Computed values

* C (Fd-3m), Mg on C's site next to Sn on C's site, charge -1, spin 1/2, about C1 symmetry, nucleus: C with 4 C at 1.51 to 1.55 Å, 2.26 Å from the atom with the most spin: DD-PBE0 on HSE06 geometries ¹³C Fermi contact term a 30.3 MHz, ¹³C anisotropic hyperfine parameter b (A∥ = a + 2b) 1.86 MHz, atomic spin population (Voronoi partitioning) 0.021 electrons
* α-alumina, substitutional Bi impurity at the Al site, charge +1, spin 1/2, about C3 symmetry, nucleus: Al with 6 O at 1.84 to 1.98 Å, 3.23 Å from the atom with the most spin, mean of 3 alike: r2SCAN on HSE06 geometries ²⁷Al quadrupolar coupling constant 3.10 MHz, atomic spin population (Voronoi partitioning) -0.001 electrons
* beta-trisilicon tetranitride, Pd_Si, charge -2, spin 1, about Cs symmetry: HSE net spin magnetization summed over all N sites 0.66 electrons, net spin magnetization summed over all Pd sites 1.26 electrons, net spin magnetization summed over all Si sites 0.08 electrons
* loss of one H atom from adsorbed CH2C(O)CHC(CH2)O to the Ir(100) surface, leaving CH2C(O)CHC(CH)O* and H*: rev-vdW-DF2 (remark: this method missed its lab check) activation energy (E_a) relative to the adsorbed reactant state 0.61 eV